Simulation summary

Compound; System; Functional; Remark; Result
Si-N cleavage reaction in the SiN_x wet etch by aqueous H₃PO₄ (model cluster Si(NH₂)₂(OH)-NHSiH₃); plus 3 explicit H2O, etchant conc. 1 M, proceeding associatively; LC-ωPBE-D3(BJ)/SMD//B3LYP-D4; this method missed its lab check; "ΔG of the reactant complex vs. separated reactants (25 °C) -17.7 kJ mol⁻¹; free energy of TS1 with respect to the isolated reactants at 25 °C (Si–O formation with 3 H transfers) -0.6 kJ mol⁻¹; free energy of intermediate 1 (adduct) at 25 °C with respect to the separated reactants -45.1 kJ mol⁻¹; free energy of the hydrogen-transfer transition state TS2 with respect to the isolated reactants at 25 °C -13.2 kJ mol⁻¹; free energy of intermediate 2 (an adduct) with respect to the isolated reactants at 25 °C -50.0 kJ mol⁻¹; relative Gibbs energy of TS3 (Si-N scission, 25 °C, separated reactants = 0) -27.6 kJ mol⁻¹"
Si–H oxidation in Si(GeH₃)F₂–H (SiGe cluster model) by H₂O₂(aq); stepwise oxidative pathway, 1 M etchant, 3 added explicit waters; ωB97M-V/C-PCM//B3LYP-D4; this method missed its lab check; "ΔG of the reactant complex vs. separated reactants (25 °C) 25.9 kJ mol⁻¹; free energy of TS1 (Si–O formation with H transfer) relative to the isolated reactants at 25 °C 38.8 kJ mol⁻¹; Gibbs free energy of the intermediate (adduct) relative to the separated reactants at 25 °C 43.9 kJ mol⁻¹; G_rel of the product complex (25 °C, reference: infinitely separated reactants) -434.2 kJ mol⁻¹"
Ge cluster model GeH₂F-GeH₃ undergoing Ge-Ge oxidation by HO₂⁻ in water; stepwise oxidative pathway, 1 M etchant, 3 added explicit waters; ωB97M-V/C-PCM//B3LYP-D4; this method missed its lab check; "ΔG of the reactant complex vs. separated reactants (25 °C) 33.1 kJ mol⁻¹; free energy of TS1 with respect to the isolated reactants at 25 °C (Ge–O formation with 2 H transfers) 23.1 kJ mol⁻¹; Gibbs free energy of the intermediate (adduct) relative to the separated reactants at 25 °C -21.5 kJ mol⁻¹; G_rel of the product complex (25 °C, reference: infinitely separated reactants) -384.1 kJ mol⁻¹"
oxidation by aqueous H₂O₂ of the Si-Si bond at a (100)-like SiF₂-Si edge site of the H-terminated Si10 cage model of silicon; stepwise oxidative pathway, 1 M etchant, 3 added explicit waters; ωB97M-V/SMD//B3LYP-D4; this method missed its lab check; "ΔG of the reactant complex vs. separated reactants (25 °C) 28.5 kJ mol⁻¹; Gibbs free energy of the intermediate (adduct) relative to the separated reactants at 25 °C 36.1 kJ mol⁻¹; TS2 free energy relative to the sum of the isolated reactants (Si-O forms as Si-Si and O-O break with H transfer, T = 25 °C) 57.7 kJ mol⁻¹; G_rel of the product complex (25 °C, reference: infinitely separated reactants) -494.6 kJ mol⁻¹"
Si–Si bond scission by OH⁻ in water for the silicon model cluster Si(OH)₃–SiH₃; plus 3 explicit H2O, etchant conc. 1 M, proceeding associatively; PBE0-D3(BJ)/SMD//B3LYP-D4; this method missed its lab check; "ΔG of the reactant complex vs. separated reactants (25 °C) -17.8 kJ mol⁻¹; free energy of TS1 (Si–O formation with H transfer) relative to the isolated reactants at 25 °C 36.2 kJ mol⁻¹; free energy of intermediate 1 (adduct) at 25 °C with respect to the separated reactants 19.1 kJ mol⁻¹; G(TS2) − G(separated reactants) for the Si–Si bond-breaking step at 25 °C 23.5 kJ mol⁻¹; ΔG of the second intermediate vs. separated reactants (bond broken, new group bound to the center, 25 °C) -20.6 kJ mol⁻¹; G(TS3, H transfer) − G(isolated reactants) at 25 °C -14.8 kJ mol⁻¹"
ethylenediamine-promoted Si–O bond hydrolysis of the SiO₂ cluster model Si(OH)₃-OSiH₃ in water; plus 3 explicit H2O, etchant conc. 1 M, proceeding associatively; PBE0-D3(BJ)/SMD//B3LYP-D4; this method missed its lab check; "ΔG of the reactant complex vs. separated reactants (25 °C) -7.6 kJ mol⁻¹; free energy of TS1 with respect to the isolated reactants at 25 °C (Si–O formation with 2 H transfers) 45.1 kJ mol⁻¹; Gibbs free energy of the intermediate (adduct) relative to the separated reactants at 25 °C 27.5 kJ mol⁻¹; Gibbs free energy of TS2 (Si–O bond cleavage) relative to the separated reactants at 25 °C 50.1 kJ mol⁻¹; G_rel of the product complex (25 °C, reference: infinitely separated reactants) -1.9 kJ mol⁻¹"
aqueous-phase hydrolysis by H2O of the Si–O bond of the SiO_xN_y model cluster Si(NH₂)₂(OH)-OSiH₃; pure water, 3 explicit water molecules added, via the associative pathway; ωB97M-V/C-PCM//B3LYP-D4; this method missed its lab check; "ΔG of the reactant complex vs. separated reactants (25 °C) 14.9 kJ mol⁻¹; free energy of TS1 with respect to the isolated reactants at 25 °C (Si–O formation with 2 H transfers) 71.6 kJ mol⁻¹; free energy of intermediate 1 (adduct) at 25 °C with respect to the separated reactants -4.4 kJ mol⁻¹; free energy of the hydrogen-transfer transition state TS2 with respect to the isolated reactants at 25 °C 15.9 kJ mol⁻¹; free energy of intermediate 2 (an adduct) with respect to the isolated reactants at 25 °C 11.6 kJ mol⁻¹; free energy of the third transition state (Si–O bond forming, hydrogen transfer) with respect to the isolated reactants at 25 °C 55.5 kJ mol⁻¹"
nucleophilic cleavage by F⁻ of the Si–N bond in the Si(NHSiH₃)₃-NH₂ cluster model of Si3N4 in aqueous media; plus 3 explicit H2O, etchant conc. 1 M, proceeding associatively; LC-ωPBE-D3(BJ)/SMD//B3LYP-D4; this method missed its lab check; "ΔG of the reactant complex vs. separated reactants (25 °C) 31.0 kJ mol⁻¹; activation free energy from the separated reactants to the first transition state (Si–F bond formation) at 25 °C 59.0 kJ mol⁻¹; free energy of intermediate 1 (adduct) at 25 °C with respect to the separated reactants 50.9 kJ mol⁻¹; free energy of intermediate 2 (an adduct) with respect to the isolated reactants at 25 °C 42.4 kJ mol⁻¹; relative Gibbs energy of TS3 (Si-N scission, 25 °C, separated reactants = 0) 72.8 kJ mol⁻¹; G_rel of the product complex (25 °C, reference: infinitely separated reactants) -5.2 kJ mol⁻¹"